Calculated properties

When the (100) surface of SrMgHfPt₂ [I4̄m2] (film thickness 6.5 Å) is calculated with LDA, the work function φ is 3.11 eV.
When the (110) surface of Heusler ZrNi₂Ga [Fm3̄m] (film thickness 8.5 Å) is calculated with r2SCAN+SOC, the work function φ is 3.83 eV.
We ran HSE06 on the (110) surface of FeRh₂Al₃ [P4/mmm] (film thickness 4.1 Å) and found that its work function φ is 4.65 eV.
When the (110) surface of AgSnSb [F-43m] (11.9 Å film) is calculated with PBEsol, the work function φ is 4.37 eV.
We ran PBEsol on the (001) surface of Ni₂HfSi [Pmma] (film thickness 18.1 Å) and found that its work function φ is 4.12 eV.
When the (112̄0) surface of MgZn₂N₂ [P3̄m1] (film thickness 5.0 Å) is calculated with WC, the work function φ is 4.51 eV.
We ran HSE06 on the (100) surface of Ni₂SeTe₂ [P1̄] (film thickness 10.9 Å) and found that its work function φ is 5.03 eV.
When the (112̄0) surface of BaMgZn₂Ga₂ [P3̄m1] (film thickness 8.8 Å) is calculated with r2SCAN+SOC, the work function φ is 3.44 eV.
We ran r2SCAN on the (112̄0) surface of FeCo₆Pd [P3m1] (film thickness 5.0 Å) and found that its work function φ is 4.46 eV.
When a thin (100)-oriented layer of TaNb₂W₂Mo (ca. 10 Å thick, in the ordered crystal's own setting, outermost Mo sites occupied by Al) is calculated with BLYP, the work function φ is 2.88 eV.
We ran HISS+SOC on the (110) surface of LaYAgZn [P4mm] (5.1 Å film) and found that its work function φ is 3.00 eV.
When the (001) surface of HfAs [Cmcm] (film thickness 10.9 Å) is calculated with HSE06, the work function φ is 2.98 eV.
We ran PBEsol on the (001) surface of Ni₂B [Pnma] (film thickness 9.3 Å) and found that its work function φ is 4.99 eV.
We ran PBEsol on the (100) surface of LaPtInGa2 [P4/nmm] (4.4 Å film) (remark: doubtful) and found that its work function φ is 3.73 eV.
We ran HSE06 on the (101̄0) surface of BaCu₂Al [P6₃/mmc] (film thickness 11.1 Å) and found that its work function φ is 2.64 eV.
When the (0001) surface of MgAg₄Al₂ [R3̄m] (film thickness 6.9 Å) is calculated with r2SCAN (remark: doubtful), the work function φ is 3.65 eV.
We ran r2SCAN+SOC on the (010) surface of Pd₄Au₅ [Immm] (film thickness 8.5 Å) and found that its work function φ is 4.88 eV.
When the (100) surface of LaRuNiAs₂ [P4/nmm] (film thickness 8.5 Å) is calculated with BEEF-vdW, the work function φ is 4.19 eV.
We ran PBEsol on the (100) surface of ScNbSi [I4/mmm] (film thickness 5.7 Å) and found that its work function φ is 3.91 eV.
When the (001) surface of FeB-type HfSi (film thickness 10.4 Å) is calculated with rev-vdW-DF2, the work function φ is 4.28 eV.
We ran HSE06 on a thin (100)-oriented layer of LaRhPdSbAs (ca. 9 Å thick, in the ordered crystal's own setting, outermost Rh sites occupied by Ir) and found that its work function φ is 4.22 eV.
When a thin (100)-oriented layer of CaScSe₂ (thickness ≈ 8 Å, indexed as {110} in the underlying cubic cell, Ba substituted for the outermost Ca) is calculated with r2SCAN, the work function φ is 2.17 eV.
We ran PBEsol on the (112̄0) surface of Li₃SmBi₂ [P3̄m1] (film thickness 7.0 Å) and found that its work function φ is 4.07 eV.
We ran HSE06 on the (100) surface of Sc₄CNO₂ [I4/mmm] (film thickness 4.5 Å) and found that its work function φ is 2.13 eV.